We ran r2SCAN+rVV10 with HSE06 band edges on F-43m NbRuSb(110) on F-43m BAs(110) and found that its VBM of NbRuSb relative to BAs is -0.06 eV and its CBM of NbRuSb relative to BAs is -0.83 eV.